PET-OMat-S (machine-learned potential) gives CaSrTeO5 in P1, #1 an average volume per atom of 16 Å3/atom.

BEEF-vdW gives In6AgZnAu4Y4La2 in Imm2, #44 a computed energy gap of 0.0 eV.

HSE06 gives Tm2O2Se in P-3m1 (remark: doubtful) a computed energy gap of 2.2 eV.

PBEsol gives KAgCdS2 in P2/c an electron effective mass m* of 0.50 m₀.

TASK predicts that MoAl2O6 in P-31m, #162 has a hole eff. mass (directional harmonic avg.) of 0.797 m₀.

BEEF-vdW predicts that ZnLi7 in Fm-3m has an average volume per atom of 18 Å3/atom.

PBEsol+D3 gives NaClF in I4/mmm, #139 a ΔHf of -2.0 eV atom⁻¹.

optB86b-vdW gives Nb3HfO8 in R-3m, #166 (+2% biaxial strain in the (0001) plane) a DOS within ~0.4 eV of EF of 0.643 states/eV per atom.

HSE06 predicts that BaPd2S4 in P21/m (+0.8% biaxial strain in the (001) plane) has a computed Eg (direct) of 2.067 eV.

PBEsol gives Nb5Mn in P4/mmm (+2% uniaxial strain along [100]) an average volume per atom of 16 Å3/atom.

r2SCAN+SOC gives Ru2LaSrSi2 in P4mm, #99 an average volume per atom of 22 Å3/atom.

r2SCAN+rVV10 predicts that MnCaBaO4 in I4mm, #107 has a largest local spin magnetic moment μ_spin of 2.543 Bohr magnetons.

rev-vdW-DF2 predicts that Nb3TeI7 in P3m1, #156 (-1.6% uniaxial strain along [11-20]) has an electron effective mass m* of 0.76 m₀.

HSE06 predicts that LuCuO2 in R-3m (-0.8% uniaxial strain along [1-100]) has an average Poisson strain of 0.182 %.

SCAN predicts that V6O in P-31m, #162 has a computed energy gap of 0.0 eV.

TPSS gives Ag4Sr in I4/mmm, #139 (+1.6% biaxial strain in the (100) plane) a computed energy gap of 0.0 eV.

r2SCAN gives ScBaGeF in P4/nmm, #129 a polycrystalline shear modulus in the Voigt-Reuss-Hill approximation of 22.96 GPa, a Young's modulus (Voigt–Reuss–Hill average) of 58.41 GPa, a single-crystal elastic constant C11 of 92.95 GPa, a single-crystal elastic constant C12 of 20.85 GPa and a single-crystal elastic constant C13 of 31.15 GPa.

HSE06 predicts that L21 FeCo2Si has a bulk modulus of 218 GPa.

PBEsol+DMFT gives PtCo2Fe3Mn2 in C2/m, #12 (+2.4% uniaxial strain along [001]) a largest persistent d-electron local moment in the paramagnet of 3.382 Bohr magnetons and a maximum equal-time d-shell moment of 3.580 Bohr magnetons.

r2SCAN predicts that La6PAs5 in C2/m, #12 (+1.5% shear strain between [001] and [010]) has a total energy per atom referenced to zero strain of 0.928 meV per atom and a shear stress τ of 0.670 GPa.

PET-OMAD-S (machine-learned potential) gives ZnMgSr4Sb4 in Cm, #8 (-1.5% biaxial strain in the (001) plane) a total energy per atom referenced to zero strain of 3.106 meV per atom and an average in-plane stress (tensile positive) of -1.078 GPa.

HISS predicts that La4Sn3 in R-3 (remark: without LO-TO splitting) has a highest optical phonon frequency at Γ of 143 cm-1.

PBEsol gives Hf2Si6C7Ge in R3m, #160 a DOS within ~0.4 eV of EF of 0.177 states/eV per atom.

PET-MAD-S 1.6 (machine-learned potential) predicts that Al3Se2S in Immm, #71 has a ΔHf of -0.6 eV atom⁻¹.

HSE06+D3(BJ) predicts that HfVPt2Se8 in P2/m (spins ferromagnetic) has a computed energy gap of 0.0 eV.

PBEsol predicts that AgCu3Zr2Si4 in C222, #21 has a DOS within ~0.2 eV of EF of 0.226 states/eV per atom.

PBEsol predicts that Cu3Co in Pmmn, #59 (remark: not the ground state) has a DOS within ~0.2 eV of EF of 1.396 states/eV per atom, a DOS spin polarization near EF of -76.58 % and a largest local spin magnetic moment μ_spin of 1.440 Bohr magnetons.

r2SCAN+rVV10 predicts that an atomically thin sheet of Mo2S2SeTe (remark: doubtful) has an ionization potential of 5.9 eV.

r2SCAN gives Al3Zn5La2 in P-4m2, #115 (at 4.5 GPa) a lattice parameter a of 4.272 Å, a length of lattice vector c of 10.35 Å, a ρ of 6.030 g/cm3, a mean distance to the closest neighbouring atom of 2.642 Å, a minimum first-shell distance around La of 3.243 Å and a distance from La to its farthest first-shell neighbor of 3.406 Å.

MS1 gives AgRuP in F-43m, #216 an average volume per atom of 15 Å3/atom.

vdW-DF-cx gives InHg2RbTe4 in I222, #23 (remark: doubtful) a hole eff. mass (directional harmonic avg.) of 1.200 m₀.

r2SCAN+D3(BJ) predicts that C14H10 in P21, #4 (at 3 GPa) (remark: doubtful) has an electron effective mass m* of 2.04 m₀.